Computed values

Zr6CSb [R-3]; MS-B86bl; formation energy per atom: -0.5 eV per atom
Zr2La2S7 [Fd-3m]; SevenNet-0 (machine-learned potential); formation energy per atom: -1.8 eV per atom
Y3AsS [P21/m]; r²SCAN; formation energy per atom: -1.6 eV per atom
Sn2In [I4/mmm]; r²SCAN; formation energy per atom: 0.2 eV per atom
VInMg2O6 [R3]; r²SCAN; formation energy per atom: -2.5 eV per atom
ReMoTiS6 [Cm]; r2SCAN+D3(BJ); formation energy per atom: -1.1 eV per atom
CdHgMg2Se4 [P31m]; GGA-PBEsol; formation energy per atom: -0.8 eV per atom
Pb2Si7C [R3m]; GGA-PBEsol; formation energy per atom: 0.4 eV per atom